DFT results

According to PET-OMat-S (machine-learned potential), the (11-20) surface of Mn3Fe5 (R-3m) (3.6 Å film) (remark: not the ground state) has a surface energy γ of 2.7 J/m^2. At the r2SCAN meta-GGA level, tetragonal MoW5(110) surface (P4/mmm) (film thickness 6.7 Å) shows a surface energy γ of 3.5 J/m^2. According to r2SCAN meta-GGA, monoclinic BGa4NP4(010) surface (Cm) (film thickness 5.4 Å) has a surface energy γ of 0.8 J/m^2. According to PET-OMat-S (machine-learned potential), rhombohedral BiCa2S(11-20) surface (R-3m) (film thickness 4.0 Å) has a surface energy γ of 0.5 J/m^2. According to r2SCAN meta-GGA, monoclinic Ni3Se4Te2(010) surface (C2/m) (film thickness 7.3 Å) has a surface energy γ of 0.6 J/m^2. According to PET-OMat-S (machine-learned potential), orthorhombic AlCo3Ti2(100) surface (Cmmm) (film thickness 4.1 Å) has a surface energy γ of 1.9 J/m^2. According to r²SCAN+rVV10, the (110) surface of Ti2CoPd (P4/mmm) (5.9 Å film) (remark: doubtful) has a surface energy γ of 2.2 J/m^2. According to r2SCAN meta-GGA, the (10-10) surface of CoNiAs (P-62m) (5.2 Å film) has a surface energy γ of 1.5 J/m^2. According to DFT-LDA, hexagonal AsHf2(10-10) surface (P-62m) (film thickness 12.5 Å) (remark: doubtful: it includes the strain energy of another functional's geometry) has a surface energy γ of 1.7 J/m^2. According to DFT (PBEsol), monoclinic SbSc6Se5(010) surface (C2/m) (film thickness 17.4 Å) has a surface energy γ of 1.0 J/m^2. According to DFT-LDA, hexagonal CsH(10-10) surface (P63/mmc) (film thickness 18.6 Å) has a surface energy γ of 0.2 J/m^2. At the HISS level, cubic AlMgPdPt(110) surface (F-43m) (film thickness 17.4 Å) (remark: doubtful: it includes the strain energy of another functional's geometry) shows a surface energy γ of 1.2 J/m^2. At the HSE06 hybrid DFT level, monoclinic I3InSn(110) surface (C2/m) (film thickness 12.9 Å) shows a surface energy γ of 0.1 J/m^2. According to r2SCAN meta-GGA, the (100) surface of Cs2GeCl4Br2 (I4/mmm) (11.1 Å film) has a surface energy γ of 0.1 J/m^2. At the DFT-LDA level, orthorhombic BIr(100) surface (Cmcm) (film thickness 6.0 Å) (remark: doubtful: it includes the strain energy of another functional's geometry) shows a surface energy γ of 3.0 J/m^2. According to DFT (PBEsol), monoclinic Au2Pd6Zr(100) surface (C2/m) (film thickness 12.6 Å) has a surface energy γ of 1.8 J/m^2.